Computed values

r2SCAN, harmonic predicts that SnCuTi [#186] (element: Sn) has a minimum optical phonon frequency at q = 0 (r2SCAN, imaginary given as negative) of 84 1/cm, a largest vibrational wavenumber at the Brillouin-zone centre (r2SCAN, LO shift omitted) of 236 1/cm, a r2SCAN frequency of the softest cell-doubling mode (imaginary shown as negative) of 67 1/cm, a most negative vibrational frequency with the r2SCAN meta-GGA (0 if all frequencies are real) of 0 1/cm, a maximum phonon wavenumber at the r2SCAN level of 255 1/cm and a mean vibrational frequency from the r²SCAN functional of 160 1/cm.

r2SCAN gives ZnAl [R-3m] a fraction of incident solar radiation absorbed by a flat surface of 13 %, a localised surface plasmon Q factor (−ε$_1$/ε$_2$) for 633 nm light of 1.22, a reflectance at 633 nm of 84 %, a visible light transmittance of a film 10 nm thick of 8 %, a variation of reflectance R with polarisation at 633 nm of 4 points and a principal plasma energy ratio ħω_p,mid/ħω_p,max of 0.92.

PBEsol gives Na3CaHg2 [P6/mmm] a crystal density of 5.25 g/cm^3 and a DOS(E$_F$) of 0.44 per eV per atom.

HSE06 gives alpha-mercury(II) iodide [#137] a calculated E$_g$^dir of 2.05 eV. In the lab, it shows a band gap of 2.1 eV (red tetragonal, 300 K).